crystal & symmetry & case & functional & remark & result & observed \\
\hline
orthorhombic ZnHg$_4$S$_2$Se$_3$ & Imm2 & in the unit cell of CdHg$_4$S$_2$Se$_3$ & WC & - & calculated band gap 0.00 eV & - \\
hexagonal Fe$_2$Cu$_3$Ge & P6$_3$/mmc & - & r²SCAN & - & reflectance at 589 nm 61.12 %; refractive index at 589 nm 2.268; refractive index at 193 nm 1.441; extinction coefficient at 193 nm 1.932 & - \\
YCu2GeP & I4mm & on the lattice of YRu2GeP & OFR2 & doubtful & density of states within about 0.2 eV of the Fermi level 0.396 states/eV per atom & - \\
Ta2WMoN4 & P3m1 & at 8 GPa & PBEsol & - & volume 10.1 Å³ per atom & - \\
orthorhombic Mg$_2$Sn$_2$Se$_3$Te & Amm2 & - & rVV10 & - & volume 27.8 Å³ per atom & - \\
monoclinic ZrTi$_2$SnS$_8$ & C2/m & - & r²SCAN & - & lattice constant a 12.53 Å; lattice constant b 7.008 Å; lattice constant c 7.389 Å; density 3.550 g/cm³; mean distance to the nearest neighbour 2.469 Å; β of the conventional cell 125.8 ° & - \\
tetragonal Ca$_4$Hf$_3$O$_{10}$ & I4/mmm & - & HSE06 & - & density 6.109 g/cm³; mean distance to the nearest neighbour 2.144 Å; lattice constant a 4.062 Å; mean distance from the Hf site to its 6 nearest neighbours 2.035 Å & - \\
stannite-type Cu$_2$CdGeTe$_4$ & - & - & PET-OMat-S (machine-learned potential) & - & volume 29.5 Å³ per atom & - \\
cubic YFe$_2$ & Fd-3m & - & PBEsol & - & calculated band gap 0.00 eV & - \\
hexagonal Sn$_2$S & P6$_3$/mmc & - & PBEsol & - & formation energy -0.20 eV per atom & - \\
monoclinic Ca$_2$MgMoO$_6$ & C2/m & - & WC & - & electron effective mass 1.30 electron masses & - \\
orthorhombic Sc$_2$S$_3$ & Fddd & - & DD-PBE0 & - & calculated smallest direct gap 1.995 eV & band gap 2.8 eV \\
triclinic Ag$_2$Al$_2$S$_2$TeSe & P1 & P1 site ordering, fraction of unlike pairs = 58% & LAK & doubtful: it includes the strain energy of another functional's geometry & formation energy -0.68 eV per atom & - \\
orthorhombic B$_4$P$_3$As & Amm2 & in the unit cell of B$_4$P$_3$Sb & PBEsol & - & bulk modulus 117 GPa & - \\
monoclinic LiRhSi$_2$ & P2$_1$/m & - & PET-OMat-S (machine-learned potential) & doubtful & volume 14.3 Å³ per atom & - \\
trigonal BaRhAsO$_6$ & P-31c & - & vdW-DF-C09 & - & magnetic moment 0.22 μB per atom & - \\